Simulation summary

Q: What does r²SCAN with HSE06 band edges give for La5Si3 on Si(111), with segregated Ge (remark: this method failed its lab check)?
A: The electron barrier height is 0.40 eV and the hole barrier height is 0.72 eV.